First-principles data

ordered In0.375Ga0.625Sb [R3m, no. 160] was studied in hybrid DFT (HSE06), where its calculated band gap equals 0.21 eV.